AlLa2Y in I-4m2 by mBEEF (remark: doubtful: the average over energy may be far from the value at the Fermi level itself, and can even change the other way) → density of states within about 0.2 eV of the Fermi level 1.308 states/eV per atom
B2 InRh by PBEsol → density of states within about 0.2 eV of the Fermi level 0.618 states/eV per atom, mean Fermi velocity 4.000 10⁵ m/s
ordered YSi0.75Ge0.25 in Cm by r²SCAN → density of states within about 0.2 eV of the Fermi level 0.463 states/eV per atom
GeSi8C in R3m, at 4 GPa by r²SCAN → density of states within about 0.2 eV of the Fermi level 0.045 states/eV per atom
Ru2GeZn in P4/mmm by r²SCAN+rVV10 → density of states within about 0.2 eV of the Fermi level 0.957 states/eV per atom, mean Fermi velocity 3.838 10⁵ m/s
Ga3Ca2 in Immm, at the lattice parameters of Ca2Al3 by HISS → density of states within about 0.2 eV of the Fermi level 0.447 states/eV per atom
Cu5Ag in P-62m, at the lattice parameters of AgZn5 by PBEsol+D3(BJ) → density of states within about 0.2 eV of the Fermi level 0.326 states/eV per atom
Ni2CdSi2 in I4/mmm by WC → density of states within about 0.2 eV of the Fermi level 0.492 states/eV per atom
ordered ZrW0.5Mo1.5 in R-3m by LDA → density of states within about 0.2 eV of the Fermi level 0.543 states/eV per atom
Pt2LaGe2 in I4/mmm, at the lattice parameters of LaNi2Ge2 by optB88-vdW → density of states within about 0.2 eV of the Fermi level 0.646 states/eV per atom
Tl2PBi in I-42d by AM05 → density of states within about 0.2 eV of the Fermi level 0.127 states/eV per atom
antiperovskite InSc3N in Pm-3m, uniaxially strained by -1% along [111] by HSE06 → density of states within about 0.2 eV of the Fermi level 0.399 states/eV per atom, energy relative to the unstrained cell 1.249 meV/atom, uniaxial stress, positive in tension -2.301 GPa
TiHfCSb in P-6m2 by HSE06 → density of states within about 0.2 eV of the Fermi level 0.446 states/eV per atom
Zn4TiTa in Pmmm, at the lattice parameters of ZrTiZn4 by HSE06 → density of states within about 0.2 eV of the Fermi level 0.373 states/eV per atom
FeIrNi in I4mm by LDA → density of states within about 0.2 eV of the Fermi level 1.298 states/eV per atom, mean Fermi velocity 3.096 10⁵ m/s, spin polarisation near the Fermi level 6.83 %, largest spin moment on one atom 2.169 μB
SnIn4Sb in P4mm by LDA → density of states within about 0.2 eV of the Fermi level 0.455 states/eV per atom
AlCu2Sr in P63/mmc by WC → density of states within about 0.2 eV of the Fermi level 0.463 states/eV per atom
HfLi in P4/nmm by HSE06 → density of states within about 0.2 eV of the Fermi level 0.514 states/eV per atom
Cu4MgS3Te2 in R3m by PBEsol → density of states within about 0.2 eV of the Fermi level 0.707 states/eV per atom
MoP in P-6m2, +1% biaxial strain in the (11-20) plane by r²SCAN+rVV10 → density of states within about 0.2 eV of the Fermi level 0.372 states/eV per atom, mean Fermi velocity 6.421 10⁵ m/s, Drude plasma energy (mean over directions) 5.482 eV, resistivity times mean free path, ρλ (mean over directions) 11.56 10⁻¹⁶ Ω m², energy relative to the unstrained cell 4.331 meV/atom, mean in-plane stress, positive in tension 4.800 GPa
LaSrSi2 in Cmcm by r²SCAN+D3(BJ) → density of states within about 0.2 eV of the Fermi level 0.549 states/eV per atom
CuAlTe2 in R3m by TPSS → density of states within about 0.2 eV of the Fermi level 0.077 states/eV per atom
Ag2CuCoSr4N2 in I4/mmm by r²SCAN+rVV10 → density of states within about 0.2 eV of the Fermi level 0.383 states/eV per atom, spin polarisation near the Fermi level -17.53 %, largest spin moment on one atom 1.603 μB
ordered SrRu2SiAs0.5P0.5 in Amm2, uniaxially strained by -1% along [010] by mBEEF → density of states within about 0.2 eV of the Fermi level 0.456 states/eV per atom, energy relative to the unstrained cell 1.433 meV/atom, uniaxial stress, positive in tension -2.512 GPa